DFT results

| formula | symmetry | case | observed | theory | remark | result |
|---|---|---|---|---|---|---|
| RbNiSe2 | C2/c | - | - | DFT-r2SCAN | - | density of states within about 0.4 eV of the Fermi level 0.642 states/eV per atom |
| AsFBr2 | Cm | at the lattice parameters of AsFCl2 | - | rev-vdW-DF2 | - | hole mass (harmonic mean over directions) 1.394 m_e; shear modulus (Hill average) 5.96 GPa; Young's modulus (Hill average) 15.97 GPa; Poisson's ratio (Hill average) 0.340 |
| Ta2VWN4 | P3m1 | -1.2% biaxial strain in the (0001) plane | - | MVS | - | density of states within about 0.2 eV of the Fermi level 0.228 states/eV per atom |
| Hf3Ti3CoSeS | P-6 | -0.8% equibiaxial strain in (0001) | - | DFT-r2SCAN | - | density of states within about 0.2 eV of the Fermi level 0.560 states/eV per atom; energy relative to the unstrained cell 1.544 meV/atom; mean in-plane stress, positive in tension -2.038 GPa |
| Ba3ZnO4 | R-3c | - | - | MACE-MPA-0 (machine-learned potential) | without LO-TO splitting | highest zone-center phonon frequency 534 cm-1 |
| C2H8N4O3 | P21/c | - | - | HSE06+D3(BJ) | - | computed band gap 7.0 eV |
| Mg7Li | P-6m2 | - | - | DFT (LDA) | - | formation energy 0.0 eV/atom |
| ilmenite CdSnO3 | R-3 | R-3 order with 25% unlike pairs | CdSnO3 (ilmenite, R-3): band gap 3.07 eV | HISS | - | computed band gap 3.8 eV |
| BiGaTe3 | R3m | at the lattice parameters of BiSbTe3 | - | LAK | - | density of states within about 0.2 eV of the Fermi level 0.693 states/eV per atom |
| IrCu15 | P-6m2 | - | - | SevenNet-0 (machine-learned potential) | - | shear modulus (Hill average) 43.84 GPa; Young's modulus (Hill average) 119.7 GPa; elastic constant C11 211.0 GPa; elastic constant C12 125.3 GPa; elastic constant C13 108.5 GPa; elastic constant C33 228.8 GPa |
| Ca5Mg | C2/m | - | - | DFT-r2SCAN | - | density of states within about 0.2 eV of the Fermi level 1.001 states/eV per atom; shear modulus (Hill average) 8.60 GPa; Young's modulus (Hill average) 22.47 GPa; Poisson's ratio (Hill average) 0.306; longitudinal speed of sound in a polycrystal 4.410 km/s; transverse speed of sound in a polycrystal 2.332 km/s |
| Ag2HgGeSeTe3 | Aem2 | Cm-ordered, unlike-pair fraction 42% | - | DFT-r2SCAN | - | formation energy -0.2 eV/atom |
| NaLiZnS2 | P3m1 | +0.75% equibiaxial strain in (0001) | - | PET-OMat-S (machine-learned potential) | - | volume 19 Å³/atom |
| HfGeSe4 | I41/a | - | - | DFT-r2SCAN | - | formation energy -0.7 eV/atom |
| Cu2Ga2S3Te | C2 | - | - | MACE-MPA-0 (machine-learned potential) | - | bulk modulus 61 GPa |
| Ti2ReIr2CoAl2 | P-4m2 | - | - | AM05 | - | formation energy -0.7 eV/atom |